Computed values

With r2SCAN meta-GGA, we obtain for LiYRuH$_6$ (F$\bar{4}$3m, no. 216) a position of the highest-frequency peak in the hydrogen NQR spectrum of 0.053 MHz.
With r2SCAN meta-GGA, we obtain for Ba$_2$PmSbO$_6$ (Fm$\bar{3}$m, no. 225) a position of the highest-frequency peak in the oxygen NQR spectrum of 1.09 MHz.
With r2SCAN meta-GGA, we obtain for Rb2LiCuCl6 (Fm-3m) a position of the highest-frequency peak in the chlorine NQR spectrum of 18.6 MHz.
Calculations on Ra$_2$GdPaO$_6$ (Fm$\bar{3}$m, no. 225) with r2SCAN meta-GGA yield a position of the highest-frequency peak in the oxygen NQR spectrum of 0.433 MHz.